rSCAN predicts that NbMo5 (space group P4/mmm) has a DOS near EF (about ±0.2 eV) of 0.557 states/eV per atom.

PBEsol+SOC predicts that monoclinic ordered Ca0.5Sr0.5SbAs (space group Pm) (in the BaSrSb2As2 lattice) (remark: doubtful) has a DOS near EF (about ±0.2 eV) of 0.275 states/eV per atom.

GGA-PBEsol predicts that monoclinic Al3Mg3O2SSb3 (space group Cm) (remark: doubtful: the cell's symmetry or starting geometry may have kept it from a lower structure) has a calculated VBM–CBM gap of 0.00 eV.

r²SCAN predicts that tetragonal BrCsK2O (space group P4/mmm) has a softest optical mode frequency at q = 0 (negative if unstable) of -31.70 1/cm.